We ran r2SCAN meta-GGA on VCrIrAl [F-43m, cubic] and found that its electrons per atom (filled shells, V 3d) is 3.8, its band centre from the Fermi level (filled shells, V 3d) is -2.58 eV, its electrons per atom (filled shells, Cr 3d) is 5.2, its band centre from the Fermi level (filled shells, Cr 3d) is -2.20 eV, its electrons per atom (filled shells, Ir 5d) is 8.0 and its band centre from the Fermi level (filled shells, Ir 5d) is -4.09 eV. We ran r2SCAN+U+rVV10 on LiIn2VCl5 [Cmc21] and found that its electrons per atom (filled shells, In 5s) is 1.9, its band centre from the valence band top (filled shells, In 5s) is -2.82 eV, its electrons per atom (filled shells, In 5p) is 0.8, its electrons per atom (filled shells, V 3d) is 3.6, its band centre from the valence band top (filled shells, V 3d) is -1.18 eV and its electrons per atom (filled shells, Cl 3p) is 5.5. We ran r2SCAN meta-GGA on Zr6Bi2Te [Amm2, orthorhombic] and found that its electrons per atom (filled shells, Te 5s) is 1.5, its band centre from the Fermi level (filled shells, Te 5s) is -13.38 eV, its electrons per atom (filled shells, Te 5p) is 4.0 and its band centre from the Fermi level (filled shells, Te 5p) is -5.36 eV. We ran r2SCAN meta-GGA on η-carbide-type Ti4Ir2O and found that its electrons per atom (filled shells, Ti 3d) is 2.8, its band centre from the Fermi level (filled shells, Ti 3d) is -2.38 eV, its electrons per atom (filled shells, Ir 5d) is 7.9, its band centre from the Fermi level (filled shells, Ir 5d) is -3.42 eV, its electrons per atom (filled shells, O 2p) is 4.9 and its band centre from the Fermi level (filled shells, O 2p) is -7.17 eV. We ran r2SCAN meta-GGA on LaGd2Mg3CdIn2 [Amm2, orthorhombic] and found that its electrons per atom (filled shells, La 5d) is 2.5, its band centre from the Fermi level (filled shells, La 5d) is -1.36 eV, its electrons per atom (filled shells, La 4f) is 0.1, its band centre from the Fermi level (filled shells, La 4f) is -0.83 eV, its electrons per atom (filled shells, Gd 5d) is 2.3 and its band centre from the Fermi level (filled shells, Gd 5d) is -1.35 eV. When La4SnBiTe2 [P2/m, monoclinic] is calculated with r2SCAN+rVV10, the electrons per atom (filled shells, Te 5s) is 1.6, the band centre from the Fermi level (filled shells, Te 5s) is -11.96 eV, the electrons per atom (filled shells, Te 5p) is 4.5 and the band centre from the Fermi level (filled shells, Te 5p) is -3.72 eV. When Cs2Sn2Se5 [C2/c] is calculated with r2SCAN+rVV10, the electrons per atom (filled shells, Cs 5p) is 6.0, the band centre from the valence band top (filled shells, Cs 5p) is -7.52 eV, the electrons per atom (filled shells, Sn 5s) is 1.3, the band centre from the valence band top (filled shells, Sn 5s) is -7.27 eV, the electrons per atom (filled shells, Sn 5p) is 2.1 and the electrons per atom (filled shells, Se 4p) is 4.7. We ran r2SCAN meta-GGA on La3Ni4Ga4 [I-43m, cubic] and found that its electrons per atom (filled shells, La 5d) is 2.3, its band centre from the Fermi level (filled shells, La 5d) is -2.40 eV, its electrons per atom (filled shells, La 4f) is 0.2, its band centre from the Fermi level (filled shells, La 4f) is -1.52 eV, its electrons per atom (filled shells, Ni 3d) is 8.8 and its band centre from the Fermi level (filled shells, Ni 3d) is -2.08 eV. We ran r2SCAN meta-GGA on langasite-type Ca3Ga3TaSi2O14 and found that its electrons per atom (filled shells, Si 3p) is 0.9, its band centre from the valence band top (filled shells, Si 3p) is -3.50 eV, its electrons per atom (filled shells, O 2p) is 5.1 and its band centre from the valence band top (filled shells, O 2p) is -1.97 eV. When Cu3Sb [Fm-3m, cubic] is calculated with r2SCAN meta-GGA, the electrons per atom (filled shells, Cu 3d) is 9.8, the band centre from the Fermi level (filled shells, Cu 3d) is -3.71 eV, the electrons per atom (filled shells, Sb 5s) is 1.7, the band centre from the Fermi level (filled shells, Sb 5s) is -10.63 eV, the electrons per atom (filled shells, Sb 5p) is 4.1 and the band centre from the Fermi level (filled shells, Sb 5p) is -4.84 eV. When C10H10N12NiO2 [P21/c, monoclinic] is calculated with r2SCAN+rVV10, the electrons per atom (filled shells, N 2p) is 3.3, the band centre from the valence band top (filled shells, N 2p) is -4.38 eV, the electrons per atom (filled shells, H 1s) is 0.5 and the band centre from the valence band top (filled shells, H 1s) is -6.60 eV. When C12H12NaO12Sm [C2221, orthorhombic] is calculated with r2SCAN+rVV10, the electrons per atom (filled shells, Sm 5d) is 1.2, the band centre from the valence band top (filled shells, Sm 5d) is -4.03 eV, the electrons per atom (filled shells, H 1s) is 0.5, the band centre from the valence band top (filled shells, H 1s) is -5.86 eV, the electrons per atom (filled shells, C 2p) is 2.4 and the band centre from the valence band top (filled shells, C 2p) is -4.92 eV. When Rb2IrAgH6 [P-3m1, trigonal] is calculated with r2SCAN meta-GGA, the electrons per atom (filled shells, H 1s) is 1.3 and the band centre from the valence band top (filled shells, H 1s) is -2.78 eV. We ran r2SCAN+rVV10 on Cs3KAu6S5 [P31m, trigonal] and found that its electrons per atom (filled shells, Cs 5p) is 6.0, its band centre from the valence band top (filled shells, Cs 5p) is -8.20 eV, its electrons per atom (filled shells, K 3p) is 6.0, its band centre from the valence band top (filled shells, K 3p) is -13.42 eV, its electrons per atom (filled shells, Au 5d) is 9.6 and its band centre from the valence band top (filled shells, Au 5d) is -3.16 eV. When BaAu2GaSn [I-4m2, tetragonal] is calculated with r2SCAN meta-GGA, the electrons per atom (filled shells, Ga 4p) is 2.3, the band centre from the Fermi level (filled shells, Ga 4p) is -3.05 eV, the electrons per atom (filled shells, Sn 5s) is 1.6, the band centre from the Fermi level (filled shells, Sn 5s) is -7.28 eV, the electrons per atom (filled shells, Sn 5p) is 3.0 and the band centre from the Fermi level (filled shells, Sn 5p) is -3.07 eV. We ran r2SCAN meta-GGA on Zr2TiAgN [P4/mmm, tetragonal] and found that its electrons per atom (filled shells, N 2p) is 4.1 and its band centre from the Fermi level (filled shells, N 2p) is -5.07 eV. When Hf5Mn4Ni [P4/mmm, tetragonal] is calculated with r2SCAN meta-GGA, the electrons per atom (filled shells, Hf 5d) is 3.2, the band centre from the Fermi level (filled shells, Hf 5d) is -2.17 eV, the electrons per atom (filled shells, Mn 3d) is 5.8, the band centre from the Fermi level (filled shells, Mn 3d) is -1.90 eV, the electrons per atom (filled shells, Ni 3d) is 8.8 and the band centre from the Fermi level (filled shells, Ni 3d) is -2.43 eV. We ran r2SCAN meta-GGA on K2Ti4O9 [C2/m, monoclinic] and found that its electrons per atom (filled shells, K 3p) is 6.0, its band centre from the valence band top (filled shells, K 3p) is -11.38 eV, its electrons per atom (filled shells, Ti 3d) is 2.0, its band centre from the valence band top (filled shells, Ti 3d) is -2.65 eV, its electrons per atom (filled shells, O 2p) is 4.9 and its band centre from the valence band top (filled shells, O 2p) is -1.88 eV. When Ba2Pt6GeSb [R-3m] is calculated with r2SCAN meta-GGA, the electrons per atom (filled shells, Ba 5p) is 6.0, the band centre from the Fermi level (filled shells, Ba 5p) is -13.63 eV, the electrons per atom (filled shells, Pt 5d) is 9.2, the band centre from the Fermi level (filled shells, Pt 5d) is -3.10 eV, the electrons per atom (filled shells, Ge 4s) is 1.4 and the band centre from the Fermi level (filled shells, Ge 4s) is -10.01 eV. When Ba3NiRuSbO9 [P-3m1] is calculated with r2SCAN+U, the electrons per atom (filled shells, Sb 5s) is 0.7, the band centre from the valence band top (filled shells, Sb 5s) is -8.29 eV, the electrons per atom (filled shells, Sb 5p) is 1.1, the band centre from the valence band top (filled shells, Sb 5p) is -4.93 eV, the electrons per atom (filled shells, O 2p) is 5.1 and the band centre from the valence band top (filled shells, O 2p) is -2.77 eV. When K2SnP2 [Ibam, orthorhombic] is calculated with r2SCAN+rVV10, the electrons per atom (filled shells, K 3p) is 6.0, the band centre from the valence band top (filled shells, K 3p) is -14.24 eV, the electrons per atom (filled shells, Sn 5s) is 1.2, the band centre from the valence band top (filled shells, Sn 5s) is -7.76 eV, the electrons per atom (filled shells, Sn 5p) is 2.3 and the electrons per atom (filled shells, P 3p) is 4.2. We ran r2SCAN+rVV10 on ordered SrSn0.5Ge0.5Te2 [P2/m, monoclinic] and found that its electrons per atom (filled shells, Sn 5s) is 1.9, its band centre from the valence band top (filled shells, Sn 5s) is -5.39 eV, its electrons per atom (filled shells, Sn 5p) is 1.8, its electrons per atom (filled shells, Ge 4s) is 2.0, its band centre from the valence band top (filled shells, Ge 4s) is -7.00 eV and its electrons per atom (filled shells, Ge 4p) is 1.9. We ran r2SCAN meta-GGA on NiSn6Bi [C2/m, monoclinic] and found that its electrons per atom (filled shells, Bi 6s) is 1.8, its band centre from the Fermi level (filled shells, Bi 6s) is -11.06 eV, its electrons per atom (filled shells, Bi 6p) is 3.2 and its band centre from the Fermi level (filled shells, Bi 6p) is -3.00 eV. We ran r2SCAN+rVV10 on La3MgO [Imm2, orthorhombic] and found that its electrons per atom (filled shells, La 5d) is 2.2, its band centre from the Fermi level (filled shells, La 5d) is -1.32 eV, its electrons per atom (filled shells, La 4f) is 0.1, its band centre from the Fermi level (filled shells, La 4f) is -1.97 eV, its electrons per atom (filled shells, O 2p) is 4.6 and its band centre from the Fermi level (filled shells, O 2p) is -5.13 eV.